Calculations on the band of the bend of OH bonded to Hf and Si (one mode per cell) at the reacting site after the step Ge-O-H* + HfCl4 → Ge-O-HfCl3* + HCl (earlier: GeCl4 binds at O-H and loses Cl as HCl, then H2O replaces the grafted group's Cl with OH, releasing HCl (three times)) on hydroxylated α-cristobalite SiO2(101) (single silanols, 4.9 OH/nm²) (1.6 nm² cell) with r2SCAN+rVV10 (remark: not checked against measurements; the product may have lower forms) yield an infrared intensity (per cell, field normal to the surface) of 110 km/mol.